We ran r²SCAN+rVV10 on Mg4Se3S [Pmn21] and found that its electron mass (along c) is 0.23 m_e, its electron mass (along b) is 0.24 m_e and its electron mass (along a) is 0.24 m_e. When LaAgSe2 [P212121] is calculated with r²SCAN+rVV10, the electron mass (along a) is 0.67 m_e, the electron mass (along b) is 1.4 m_e and the electron mass (along c) is 6.8 m_e. We ran r²SCAN+U+rVV10 on CoSeO3·H2O [P21/c] and found that its electron mass (at 2° from a) is 20 m_e. We ran r²SCAN+U+rVV10 on Tl3VCl7 [Cm] and found that its electron mass (along c) is 0.72 m_e, its electron mass (along b) is 12 m_e and its electron mass (normal to the bc plane) is 14 m_e. When C10H15NO [P21] is calculated with r²SCAN+rVV10, the electron mass (at 3° from the normal to the ab plane) is 1.4 m_e, the electron mass (along b) is 1.4 m_e and the electron mass (at 3° from a) is 8.7 m_e. We ran r²SCAN+U on PbV2(P2O7)2 [P-1] and found that its electron mass (at 9° from [01−1]) is 8.6 m_e and its electron mass (at 9° from the normal to the bc plane) is 31 m_e. When CaFePuO6 [P-31c] is calculated with r²SCAN+U, the electron mass (in the ab plane) is 8.6 m_e and the electron mass (along c) is 39 m_e. When AgAlSiS4 [I-4] is calculated with r²SCAN, the electron mass (in the ab plane) is 0.41 m_e and the electron mass (along c) is 0.52 m_e.